Calculated properties

[PBEsol ΔSCF on r2SCAN geometries] diamond-cubic Ge (Fd-3m), Bi on Ge's site next to C on Ge's site, at the measured lattice, charge -1, atom: Bi with 3 Ge at 2.71 to 2.73 Å and 1 C at 2.72 Å, part of the defect (remark: such values missed their lab check, which had only other elements; one k-point can split like atoms by about 0.3 eV; the frozen core may make Bi's shifts too large; less sure, as charge may have moved towards the hole): Bi 4f binding energy minus that of bismuth substituting for germanium in charge state +1 = -0.87 eV